{"compound": "layered Ruddlesden-Popper perovskite Sr2HfO4", "system": "Pbca (No. 61), (001) film strained biaxially by -2%, axes of the Ruddlesden-Popper aristotype cell, a ≤ b", "method": "DFT (LDA)", "remark": "not checked against measurements", "unit cell parameter a [Å]": 3.996, "lattice constant b [Å]": 3.996, "c [Å]": 12.716, "formula-unit volume [Å3]": 101.51, "average bond angle at anions shared by neighboring octahedra [degrees]": 156.0}
{"compound": "pristine p(2×2)-reconstructed Ge(100) with buckled dimers", "system": "surface Ge atom (bonded to H and 3 Ge; 0.5 Å below the adsorbate-free surface's top heavy atom) beside reacted AsH3 (split into AsH2 (on Ge) and H (on Ge)), coverage = 0.78/nm2", "method": "r2SCAN+rVV10", "remark": "other products may be lower", "internuclear distance of the germanium-hydrogen bond [Å]": 1.54, "shortest Ge–Ge bond length [Å]": 2.45, "longest Ge–Ge bond length [Å]": 2.50}
{"compound": "c-Si", "system": "C(i)-Te(Si), charge +2, C1 symmetry, local vibrational mode: the 3rd highest of 5, mostly of atoms other than the defect's C", "method": "DFT-r2SCAN", "kinetic energy fraction of the mode localized on a Si neighbor at 1.95 Å from the defect C": 0.31, "kinetic energy fraction of the mode localized on a Si neighbor at 1.91 Å from the defect C": 0.28, "fraction of the mode's kinetic energy on a nearby Si atom (larger contribution of 2 such atoms)": 0.10, "normalised kinetic energy distribution (KED) weight of the Si atom contributing less to the mode out of 2 nearby": 0.08, "mode kinetic energy fraction on the defect C": 0.07, "kinetic energy fraction of the mode localized on a Si neighbor at 1.93 Å from the defect C": 0.07}
{"compound": "protonolysis reaction MoO2Cl2(g) + H2O2(g) → MoO2(OOH)Cl(g) + HCl(g)", "method": "PW6B95-D3(BJ)//ωB97X-D3(BJ)", "remark": "the same calculation in ωB97M-V missed its lab check on activation energies", "activation enthalpy at 298 K relative to the separated reactants on the singlet surface [kJ mol⁻¹]": 45.9}